Calculated properties

Within r2SCAN+rVV10, triclinic FrGaSSe [P-1, no. 2] is found to have a Vzz(Se) of -22.5 ×10²¹ V/m², an asymmetry parameter of the electric field gradient at Se of 0.32, a Vzz(S) of -9.87 ×10²¹ V/m², an asymmetry parameter of the electric field gradient at S of 0.40, a magnitude of the S quadrupole coupling constant of 16.6 MHz and a highest pure quadrupole resonance frequency of sulfur of 8.50 MHz.